Calculated properties

SrAl2O(BO3)2 (R32)
functional: DFT-r2SCAN
first-order pressure coefficient of the electronic gap: 34.0 meV/GPa
theoretical slope of Eg versus the natural logarithm of volume: -3.46 eV
theoretical aV (lowest direct gap): -3.54 eV
incompressibility K: 102 GPa

Pd2AgS3 (No. 164)
functional: DFT-r2SCAN
first-order pressure coefficient of the electronic gap: -20.9 meV/GPa
theoretical slope of Eg versus the natural logarithm of volume: 1.37 eV
theoretical aV (lowest direct gap): 2.05 eV
incompressibility K: 65.8 GPa

LiSr2CN2I3 (No. 227)
functional: DFT-r2SCAN
first-order pressure coefficient of the electronic gap: 8.7 meV/GPa
theoretical slope of Eg versus the natural logarithm of volume: -0.32 eV
theoretical aV (lowest direct gap): -0.47 eV
incompressibility K: 36.8 GPa

Sr2MgZn2Sn2P4O16 (No. 1)
functional: DFT-r2SCAN
first-order pressure coefficient of the electronic gap: -90.4 meV/GPa
theoretical slope of Eg versus the natural logarithm of volume: 4.18 eV
theoretical aV (lowest direct gap): 3.81 eV
incompressibility K: 46.2 GPa

ordered Mg0.5Zn0.5O (No. 166)
functional: DFT-r2SCAN
first-order pressure coefficient of the electronic gap: 39.0 meV/GPa
theoretical slope of Eg versus the natural logarithm of volume: -6.98 eV
theoretical aV (lowest direct gap): -7.54 eV
incompressibility K: 179 GPa

TiInZnF6 (No. 15)
functional: r²SCAN+U
first-order pressure coefficient of the electronic gap: -8.7 meV/GPa
theoretical slope of Eg versus the natural logarithm of volume: 0.28 eV
theoretical aV (lowest direct gap): 0.26 eV
logarithmic volume derivative of the magnetic moment: -0.01
incompressibility K: 32.2 GPa

BaAsSe2 (No. 5)
functional: r²SCAN+rVV10
first-order pressure coefficient of the electronic gap: -60.7 meV/GPa
theoretical slope of Eg versus the natural logarithm of volume: 1.92 eV
theoretical aV (lowest direct gap): 1.55 eV
incompressibility K: 31.6 GPa

CdBiO2Cl (No. 11)
functional: r²SCAN+rVV10
first-order pressure coefficient of the electronic gap: 45.4 meV/GPa
theoretical slope of Eg versus the natural logarithm of volume: -2.36 eV
theoretical aV (lowest direct gap): -1.56 eV
incompressibility K: 52.0 GPa